Computed values

With HSE06, we obtain for stannite Cu2CdSiTe4 (space group I-42m) (-1% uniaxial strain along [100]) a lattice constant c of 11.95 Å, a density of 5.727 g/cm³, a mean distance to the nearest neighbour of 2.589 Å, a shortest distance from Cu to its first shell of neighbours of 2.594 Å, a longest distance from Cu to its first shell of neighbours of 2.595 Å and a mean transverse strain of 0.375 %. Experiment gives unstrained Cu2CdSiTe4 (stannite, I-42m) a density of 5.86 g/cm³ (300 K, X-ray). Experiment gives unstrained Cu2CdSiTe4 (tetragonal, I-42m) c = 11.811 Å.
With PBEsol, we obtain for ordered YIn0.5Al0.5N2 (space group No. 156) an electron effective mass of 0.17 m_e.